When a sheet of GeSb2SeTe3 (-1.2% biaxial strain in its plane) is calculated with r2SCAN meta-GGA (remark: doubtful), the ionization energy is 4.94 eV.